Computed values

atomic F adsorbed on AlN(0001), with OH on three in four of the top Al atoms and H2O on the rest, coverage 1.00 per nm²; r2SCAN+rVV10 (remark: the slab has an unscreened polarization field; the surface is metastable, as it has a lower form; a bond of the surface opens); shortest adsorbate–surface F–Al distance: 1.72 angstrom; min. d(H···F), H-bond with surface O-H as the donor: 1.90 angstrom
HF adsorbed on fluorinated α-Al$_2$O$_3$(1-102) with 8.2 terminal F and 8.2 bridging F per nm², molecular adsorption, coverage 0.82 nm⁻²; r2SCAN+rVV10 (remark: partly dissociated, with a bond stretched by over 18%; the surface is metastable, as it has a lower form; a bond of the surface opens); shortest adsorbate–surface F–Al distance: 1.78 angstrom; shortest hydrogen-to-acceptor distance, F-H···F, with the H from the adsorbate: 1.19 angstrom; maximum change in F–H bond length upon adsorption: 0.185 angstrom